| Crystal | Theory | Remark | Segregation energy from the W lattice interior, most stable bulk site as reference (negative = stable segregation) [eV] |
|---|---|---|---|
| N diffusing along a symmetric Σ5 (210)[001] tilt boundary in BCC tungsten | RPBE | the same calculation in r2SCAN missed its lab check | -2.76 |